formula	theory	remark	electronic energy of the singlet transition state relative to the separated reactants [kJ/mol]
ligand redistribution TiCl4(g) + Zn(C2H5)2(g) → Ti(C2H5)Cl3(g) + Zn(C2H5)Cl(g)	PBE0-D3(BJ) on a saddle from the learned potential OrbMol-v2	not checked against measurements; DFT didn't confirm this saddle	-5.7